Simulation summary

ferroelectric Pca2_1 Hf0.5Zr0.5O2(001) film sandwiched between Mo(110) electrodes under short-circuit conditions, 8 cation planes thick, ordered alloy, bcc Mo strained to fit the film, abrupt single-domain model, polarization counted from cubic fluorite, with 1/2 F added for each outermost cation at its top interface, polarized away from the top interface, at the interface that the polarization points toward by r2SCAN+rVV10 (remark: not checked against measurements) → Zr(film)–Mo(electrode) contacts per unit interface area 13.9 per nm², minimum d(Zr–Mo) across the interface (film Zr, electrode Mo) 2.80 Å, avg. contact length, film Zr to electrode Mo 3.19 Å